DFT results

Crystal; Space group; System; Method; Remark; Isotropic part of the ²⁵Mg hyperfine tensor [MHz]; Anisotropic ²⁵Mg hyperfine coupling constant b (A∥ = a + 2b) [MHz]
diamond (C); -; nitrogen–magnesium defect pair (N_C–Mg_C), charge +1, spin 1, about C3v symmetry, nucleus: Mg with 1 N at 1.80 Å and 11 C at 1.87 to 2.55 Å, part of the defect, 1.87 Å from the atom with the most spin; PBEsol on HSE06 geometries; the isotropic part lacks core polarization; 5.22; 3.24
MgO; Fm-3m; Sn on Mg's site, charge +1, spin 1/2, about Oh symmetry, nucleus: Mg with 6 O at 2.09 to 2.11 Å, 5.96 Å from the atom with the most spin, mean of 12 alike; HSE06; "this charge is never the stable one; the isotropic part lacks core polarization"; -0.59; -0.02
rutile TiO2; P42/mnm; F on O's site next to Mg on Ti's site, charge 0, spin 1/2, about C1 symmetry, nucleus: Mg with 1 F at 2.01 Å and 5 O at 2.02 to 2.06 Å, part of the defect, 2.06 Å from the atom with the most spin; r²SCAN on HSE06 geometries; "this charge is never the stable one; the isotropic part lacks core polarization"; 2.46; -0.22
alpha-quartz SiO2; No. 154; tin–magnesium defect pair (Sn_Si–Mg_Si), charge -1, spin 1/2, about C1 symmetry, nucleus: Mg with 4 O at 1.82 to 2.01 Å, part of the defect, 2.01 Å from the atom with the most spin; HSE06; "HSE06, which gave the structure, may spread the hole too far; the isotropic part lacks core polarization"; 3.72; -0.17
α-Al2O3; R-3c; Mg on Al's site next to N on O's site, charge +3, spin 1/2, about C1 symmetry, nucleus: Mg with 5 O at 1.89 to 2.16 Å and 1 N at 2.11 Å, part of the defect, 2.11 Å from the atom with the most spin; r²SCAN on HSE06 geometries; the isotropic part lacks core polarization; 1.26; -0.63
h-BN; P63/mmc; Mg on B's site next to a vacancy of N, at the measured lattice, charge -1, spin 1/2, about Cs symmetry, nucleus: Mg with 3 N at 1.91 to 2.34 Å, part of the defect, 2.36 Å from the atom with the most spin; r²SCAN on HSE06 geometries; the isotropic part lacks core polarization; -26.8; -1.79
antiferrodistortive SrTiO3; -; hydrogen–magnesium defect pair (H_i–Mg_Ti), charge 0, spin 1/2, about C1 symmetry, nucleus: Mg with 6 O at 1.96 to 2.09 Å and 1 H at 2.00 Å, part of the defect, 2.05 Å from the atom with the most spin; HSE06; "this charge is never the stable one; some of the distortion may be the host's own; the isotropic part lacks core polarization"; 2.09; -0.26
ferroelectric orthorhombic HfO2; -; magnesium–magnesium defect pair (Mg_Hf–Mg_Hf), charge -1, spin 1/2, about C1 symmetry, nucleus: Mg with 6 O at 2.05 to 2.30 Å, part of the defect, 3.19 Å from the atom with the most spin; HSE06; "this charge is never the stable one; the electron may be partly the host's own; the isotropic part lacks core polarization"; -0.99; -0.53
monoclinic ZrO2; P21/c; C on O's site next to Mg on Zr's site, charge 0, spin 1, on the O site with 3 Zr at a mean 2.09 Å, about C1 symmetry, nucleus: Mg with 6 O at 2.00 to 2.34 Å and 1 C at 2.40 Å, part of the defect, 2.4 Å from the atom with the most spin; HSE06; the isotropic part lacks core polarization; 1.09; -0.28